DFT results

thermal ALD of iridium on the Ir(111) surface by sequential exposure to dicarbonyl(ethylcyclopentadienyl)iridium(I) and N$_{2}$O (doses: 10 Pa for 2 s then 100 Pa for 10 s, with 5 s purges) was studied in a mean-field microkinetic model on RPBE//rev-vdW-DF2 (worse than guessing on published processes) (remark: this model missed its lab check; the precursor already loosens a ligand as it lands; the model has no sink for the precursor's carbon, so any that stays limits growth; no growth of Ir, with solid C favoured; that may be false, as this functional puts deposition too far uphill), where its net growth per cycle (GPC) of Ir at 100 °C equals 0.00 atoms/nm² and its net growth per cycle (GPC) of Ir at 200 °C equals 0.00 atoms/nm².